Within r2SCAN+rVV10//rev-vdW-DF2, the H-transfer step from adsorbed SiH3OH to the Mo(321) surface, SiH3OH* → SiH2OH* + H* (remark: the same calculation in rev-vdW-DF2 missed its lab check; it probably has a faster way to split) is found to have an activation barrier from the adsorbed reactant of 0.08 eV and an energy of the transition state relative to the gas-phase reactant of -2.66 eV.
Within optB88-vdW//rev-vdW-DF2, the reaction cyclo[C(C(C)(CH3))CHCHC(CH2)CHCH]* → cyclo[C(C(C)(CH3))CHCC(CH2)CHCH]* + H* on Ru(0001) (remark: the same calculation in rev-vdW-DF2 missed its lab check) is found to have an activation barrier from the adsorbed reactant of 1.01 eV.